Computed values

At the ωB97M-V//ωB97X-D3(BJ) level, the reaction TiF2Cl2(g) + e⁻ → TiFCl2(g) + F⁻(g) (remark: not checked against measurements) shows a thermochemical reaction threshold ΔE(0 K) of 1.99 eV.

At the r2SCAN-D4//ωB97X-D3(BJ) level, the gas-phase dissociative ionization e⁻ + CF3CH2CHF2 → CF3CH2CHF⁺ + F + 2 e⁻ (parent molecule: 1,1,1,3,3-pentafluoropropane) shows a thermochemical reaction threshold ΔE(0 K) of 13.49 eV.

At the r2SCAN-D4//ωB97X-D3(BJ) level, the gas-phase dissociative ionization e⁻ + HNCO → NCO + H⁺ + 2 e⁻ (parent molecule: isocyanic acid) shows a thermochemical reaction threshold ΔE(0 K) of 18.22 eV.

At the B2GP-PLYP-D3(BJ)//ωB97X-D3(BJ) level, dissociative electron ionisation of isolated GeH3(OH) (products: GeH3, OH⁺, 2 e⁻) (remark: not checked against measurements) shows a thermochemical reaction threshold ΔE(0 K) of 17.17 eV.

According to B2GP-PLYP-D3(BJ)//ωB97X-D3(BJ), electron-impact production of Br⁺ from gaseous LuBr with neutral Lu and 2 free electrons in the final state (remark: not checked against measurements; includes a large, rough spin-orbit shift; an atom's spin-orbit lowering may be too small) has a thermochemical reaction threshold ΔE(0 K) of 16.73 eV.

At the B2GP-PLYP-D3(BJ)//ωB97X-D3(BJ) level, the process e⁻ + MnO(OH)2 → MnO(OH) + OH⁻ (dissociative attachment, gas phase) (remark: not checked against measurements; spin-contaminated) shows a thermochemical reaction threshold ΔE(0 K) of 0.92 eV.

According to r2SCAN-D4//ωB97X-D3(BJ), the dipolar dissociation (DD) channel e⁻ + IrH(PF3)2 → H⁻ + [Ir(PF3)2]⁺ + e⁻ (gas phase) (remark: not checked against measurements) has a thermochemical reaction threshold ΔE(0 K) of 10.05 eV.

At the B2GP-PLYP-D3(BJ)//ωB97X-D3(BJ) level, the gas-phase dissociative electron attachment e⁻ + MoOCl(OtBu) → MoO(OtBu) + Cl⁻ (remark: not checked against measurements) shows a thermochemical reaction threshold ΔE(0 K) of 0.88 eV.